DFT results

Within PET-MAD-S 1.6 (machine-learned potential), orthorhombic TaNb2VN4 (No. 25) is found to have a formation energy of -1.35 eV per atom.
Within DD-r2SCANH, vacancy-ordered double perovskite Rb2SeBr6 (Fm-3m) (+1.2% uniaxial strain along [111]) is found to have a computed smallest direct gap of 3.639 eV.
tetragonal InSc4N5 (No. 87) (-0.75% biaxial strain in the (001) plane) was studied in PBEsol, where its hole mass (harmonic mean over directions) equals 0.439 m_e, its energy relative to the unstrained cell equals 1.851 meV/atom and its mean in-plane stress, positive in tension equals -3.281 GPa.
Within r2SCAN+D3(BJ), triclinic C4H6N4O3S2 (No. 2) (at 4 GPa) (remark: doubtful) is found to have a hole mass (harmonic mean over directions) of 4.346 m_e.
monoclinic K2RuO2F4 (No. 12) was studied in HSE06, where its computed band gap equals 3.24 eV.
Within LDA, Ni2BrCl3 (P1) (P1 order with 36% unlike pairs) is found to have a computed band gap of 0.00 eV.
Within evGW0@r2SCAN, zinc-blende SiSn is found to have a computed band gap of 1.07 eV.
Within PBEsol, Ni2InCuSn4 (P-3m1) (on the lattice of Ni2PdCuSn4) is found to have a density of states within about 0.2 eV of the Fermi level of 0.383 states/eV per atom, a shear modulus (Hill average) of 48.67 GPa, a Young's modulus (Hill average) of 130.5 GPa, an elastic constant C11 of 199.1 GPa, an elastic constant C12 of 122.5 GPa and an elastic constant C13 of 99.54 GPa.
Within SCAN+rVV10, hexagonal BaLiP (No. 194) is found to have a volume of 25.3 Å³ per atom.
InAl3BN5 (Cm) was studied in r2SCAN (remark: doubtful), where its hole mass (harmonic mean over directions) equals 1.009 m_e.
Tl2Ti2O7 (C2/m) was studied in SevenNet-l3i5 (machine-learned potential), where its bulk modulus equals 101 GPa.
Within vdW-DF-C09, monoclinic Rb6GaBAs4 (No. 5) (remark: doubtful) is found to have a hole mass (harmonic mean over directions) of 2.564 m_e.
Within PBEsol, monoclinic Co3Ru2Cu2 (No. 12) (on the lattice of Co3Ni2Cu2) is found to have a magnetic moment of 0.43 μB per atom.
LaY5As6 (C2/m) was studied in r2SCAN, where its volume equals 25.5 Å³ per atom.
Within SevenNet-l3i5 (machine-learned potential), orthorhombic YAl2GaN4 (No. 65) is found to have a formation energy of -0.85 eV per atom.
Within HSE06, tetragonal Ge2SiN4 (No. 122) (-2% uniaxial strain along [001]) is found to have a computed smallest direct gap of 4.439 eV, a median energy of the optical transitions of 10.79 eV, an energy relative to the unstrained cell of 2.950 meV/atom and a uniaxial stress, positive in tension of -4.335 GPa.
Within PET-OMat-S (machine-learned potential), rhombohedral Cd4SnS2Se3 (No. 166) is found to have a volume of 23.4 Å³ per atom.
GdFeGe2 (Cmcm) was studied in HSE06 (remark: doubtful: it relaxed to a cell whose proportions differ from the given one's by over 8%), where its formation energy equals -0.42 eV per atom.
Within PET-OMat-S (machine-learned potential), hexagonal Mn6ZnSn (No. 187) (remark: not the ground state) is found to have a bulk modulus of 97 GPa.
monoclinic Mn3NiAl4 (No. 12) was studied in PBEsol, where its density of states within about 0.4 eV of the Fermi level equals 0.732 states/eV per atom, its spin polarisation near the Fermi level equals -44.42 %, its largest spin moment on one atom equals 2.037 μB and its energy relative to the Pmmm order equals 1.420 meV/atom.
Within PBEsol, monoclinic RbVCl6 (No. 12) (remark: doubtful) is found to have a hole mass (harmonic mean over directions) of 1.488 m_e.
Within rVV10, C4H2N10O7 (Pc) is found to have a shortest distance from C to its first shell of neighbours of 1.309 Å and a longest distance from C to its first shell of neighbours of 1.451 Å.
ScHfAu4Si2 (Amm2) (-0.8% biaxial strain in the (001) plane) was studied in optB88-vdW, where its density of states within about 0.2 eV of the Fermi level equals 0.293 states/eV per atom.
tetragonal CrPt12Zn3 (No. 123) was studied in PBEsol+DMFT, where its computed band gap equals 0.00 eV.